Calculated properties

## Y2MgVO6 [C2/m]
r2SCAN+U results
mean-field ordering temperature: 8.9 K
Curie–Weiss temperature: -7.7 K
width of the magnon spectrum: 4.9 meV
highest magnon speed: 3.4 km/s

## K$_4$P$_4$O$_{12}$·2H$_2$O [P$\bar{1}$]
r2SCAN shifted to the HSE06 gap results
refractive index in the long-wavelength limit: 1.49
ε$_{inf}$: 2.23
refractive index at a wavelength of 589 nm: 1.50
zero-frequency electronic birefringence Δn(0): 0.013
birefringence value (Δn) at λ = 589 nm: 0.014
Abbe number V$_d$: 83

## monoclinic CsCrO3(OH) [P21/c, #14]
r2SCAN meta-GGA results
electron effective mass m*: 5.80 m0

## La2Au3Ge [Pmm2]
r2SCAN meta-GGA results
heat of formation: -0.9 eV/atom